Simulation summary

Compound; Space group; Case; Method; Remark; Result
S8Sn3Ti; #156; Sb incorporated on the S sublattice (site 7 of 8), substitution level 1/24; rVV10; doubtful: the moment doesn't fit the electron count, so bands are partly filled on this k-mesh; "total spin magnetic moment of the cell 0.747 μB; maximum local spin moment 0.164 μB"
Al4GaN2P3; #119; Hg incorporated on the Al sublattice (site 1 of 2), substitution level 1/20; PBEsol; doubtful; "total spin magnetic moment of the cell 0.352 μB; maximum local spin moment 0.032 μB"
Ta2O5 (ditantalum pentoxide); #65; Pd incorporated on the Ta sublattice, x_Pd = 25%; LDA; doubtful: the moment doesn't fit the electron count, so bands are partly filled on this k-mesh; "total spin magnetic moment of the cell 0.680 μB; maximum local spin moment 0.137 μB"
Al2AsInP2; #186; Si incorporated on the As sublattice, substitution level 1/8; r²SCAN; doubtful: the moment doesn't fit the electron count, so bands are partly filled on this k-mesh; "total spin magnetic moment of the cell 0.555 μB; maximum local spin moment 0.125 μB"
CCrGaTa; #187; neutral Ga on the Cr site, 32-atom supercell; r²SCAN; doubtful; total spin magnetic moment of the cell 13.74 μB
Cl2PdSe6; #14; neutral Cl on the Pd site, 36-atom supercell; rev-vdW-DF2; doubtful: the moment doesn't fit the electron count, so bands are partly filled on this k-mesh; "total spin magnetic moment of the cell 0.819 μB; maximum local spin moment 0.114 μB"
FeI4Rb2; #4; Cl incorporated on the I sublattice (site 1 of 4), substitution level 1/16; r²SCAN; -; "total spin magnetic moment of the cell 16 μB; maximum local spin moment 3.512 μB"
AlGa3N3P; #160; C incorporated on the N sublattice, substitution level 1/12; PBEsol; doubtful; "total spin magnetic moment of the cell 0.000 μB; maximum local spin moment 0.000 μB"